Calculated properties

1. Pt7Cu (Fm-3m, no. 225), Zr replacing Cu, 1 in every 4 substituted: r2SCAN+SOC (remark: doubtful) DOS near EF (about ±0.4 eV) 1.013 states/eV per atom
2. Li2ZrF6 (P-31m), (10-11) surface, 9.5 Å film: DFT-LDA (remark: doubtful: it includes the strain energy of another functional's geometry) surface energy 0.62 J/m2
3. Mo2Mn3Co (R-3m, no. 166): WC average volume per atom 11.9 Å3/atom
4. ordered In0.25Al0.75P0.5Sb0.5 (Cmm2, no. 35): DFT (PBEsol) isotropic shear modulus μ (Hill approximation) 32.18 GPa, Hill Young's modulus EH 82.60 GPa, Poisson's ratio (Hill) 0.283, empirically estimated Vickers hardness 4.859 GPa
5. SrMgPdAg (R3m), (11-20) surface, 4.6 Å film: HISS+SOC (remark: doubtful) WF 3.46 eV
6. LaIrAl (Pnma), neutral Al-on-La antisite, 24-atom cell: vdW-DF-cx DOS near EF (about ±0.4 eV) 0.577 states/eV per atom
7. CaSb2O4 (C2/m, no. 12): DFT (PBEsol) ρ_calc 5.139 g/cm^3, average nearest-neighbour interatomic distance 2.087 Å, lattice parameter a 11.00 Å, lattice constant b 3.479 Å, ∠(a, c) of the conventional cell 113.4 °, mean bond length at the Sb site for 3-fold coordination 2.082 Å
8. SrSc2TiO6 (Pmn2_1, no. 31), neutral H interstitial defect, calculated in a cell of 40 atoms: SOGGA total magnetization of the cell 1 μB, maximum spin magnetic moment on a single atom 0.649 μB